Computed values

| crystal | theory | remark | result |
|---|---|---|---|
| the gas-phase protolysis SiHCl2NH2 + NH3 → SiCl2(NH2)2 + H2 | CCSD(T)//ωB97X-D3(BJ) | the same calculation in ωB97M-V missed its lab check on activation energies | H(TS) − H(separated reactants) at 298 K on the singlet (S = 0) surface 135.5 kJ/mol |
| the gas-phase ligand exchange Co(CH2CHCH2)(CO)3 + SiH2I2 → CoI(CO)3 + SiH2ICH2CHCH2 | PBE0-D3(BJ)//ωB97X-D3(BJ) | not checked against measurements | enthalpy barrier at 298 K with respect to the free reactants on the triplet potential energy surface 106.3 kJ/mol |